Calculated properties

According to HISS, near-interfacial N_i defect in an a-HfO₂/a-In₃GaZn₂O₈ stack (0.6 Å into the amorphous In3GaZn2O8 from interface 2, bonded to 2 O at charge +3, bonded to 2 Hf + 1 In + 1 O at charge -1, Fermi level at the VBM of amorphous In3GaZn2O8, against N2 molecules) (remark: one site in one model; includes a wider rearrangement of the stack; not converged with the cell's size; not checked against measurements) has a defect formation energy in charge state +3 of -3.04 eV, a defect formation energy in charge state +2 of -1.40 eV and a defect formation energy in charge state +1 of 0.99 eV.
According to r2SCAN+rVV10//rev-vdW-DF2, COOH on Rh(111) at an initial Cp coverage of 1.3 nm⁻² (simulation cell of 1.57 nm² in the surface plane) (remark: the same calculation in rev-vdW-DF2 missed its lab check on clean surfaces; the slab's lower magnetic state isn't used) has a formation energy relative to H₂O(g), CH₄(g) and H₂(g) of 1.13 eV.
At the HSE06 (relaxed in HSE06) level, interstitial Cl in amorphous In-Ga-Zn-O with an In:Ga:Zn atomic ratio of 5:1:6 (at a site where it rests at charge -1 as a chloride ion, with Cl bonded to Zn at 2.45 Å, Zn at 2.53 Å, In at 2.63 Å, In at 2.75 Å, Fermi level at the conduction band minimum, against ½Cl2) (remark: a learned potential made the glass; not checked against measurements; one site in one model) shows a formation energy in charge state -1 of -0.09 eV.
According to r²SCAN, Al_Si near the SiO₂/Al₀.₂₅Ga₀.₇₅N polar-face interfaces (3.8 Å into the amorphous SiO2 from interface 2, the N face, (000-1), of Al0.25Ga0.75N against SiO2, at a site bonded to 4 O, Fermi level at the VBM of Al0.25Ga0.75N, against fcc Al and Si) (remark: one site in one model; not checked against measurements) has a defect formation energy in charge state -1 of 2.33 eV.
According to r2SCAN+rVV10//rev-vdW-DF2, SiH₂I/NbSi₂(101̄2) (Si termination, N(CH₃)₂ precoverage 3.9 nm⁻²) (simulation cell of 1.53 nm² in the surface plane) (remark: the same calculation in rev-vdW-DF2 missed its lab check on clean surfaces; the layer rearranges into a higher form than its reference, and a lower one may exist) has a formation energy relative to SiH₄(g), HI(g) and H₂(g) of -1.45 eV.
At the r²SCAN level, extra Cl atom at an interstitial site near the SiO₂/Si₃N₄ interface (2.5 Å from interface 2 in a-SiO₂, bonded to 1 N for q = +1 and to 1 Si for q = -1, EF at the VBM of a-Si₃N₄, relative to Cl₂ molecules) (remark: one site in one model; not checked against measurements) shows a defect formation energy in charge state 0 of 1.84 eV and a defect formation energy in charge state -1 of 2.46 eV.
According to HSE, N vacancy close to the GaN(11̄00)/Si₃N₄ interface (depth 3.5 Å in a-Si₃N₄ from interface 2, 3-fold Si-coordinated site, EF = EV(GaN), N₂ molecule as reference) (remark: one site in one model; the defect moves or rebonds away from this site; not checked against measurements) has a defect formation energy in charge state -1 of 7.61 eV.
According to r2SCAN+rVV10//rev-vdW-DF2, SiH3 adsorbed on Ru/Si-terminated CsCl-type RuSi(110) precovered with 16.5 Ru per nm² (simulation cell of 0.97 nm² in the surface plane) (remark: the same calculation in rev-vdW-DF2 missed its lab check on clean surfaces; may include the slab's own magnetism; the program warned about an electronic state) has an E_f (vs. SiH₄(g), H₂(g)) of -2.51 eV and a change in adsorption energy relative to the clean surface (positive = weaker binding) of -1.06 eV.